Calculations on Sr2NaO2I in R-3m (on the lattice of Sr2AgO2I) with SevenNet-l3i5 (machine-learned potential) yield a shear modulus (Hill average) of 7.81 GPa, a Young's modulus (Hill average) of 22.21 GPa, an elastic constant C11 of 76.49 GPa, an elastic constant C12 of 32.42 GPa, an elastic constant C13 of 30.40 GPa and an elastic constant C33 of 89.28 GPa.
With DFT (PBEsol), we obtain for LiNbO3 in R-3c (on the lattice of LiUO3) a shear modulus (Hill average) of 72.95 GPa, a Young's modulus (Hill average) of 151.1 GPa, an elastic constant C11 of 117.1 GPa, an elastic constant C12 of -7.67 GPa and an elastic constant C13 of 26.14 GPa. As measured, unstrained LiNbO3 (R3c) has a shear modulus of 68 GPa and a Young's modulus of 170 GPa.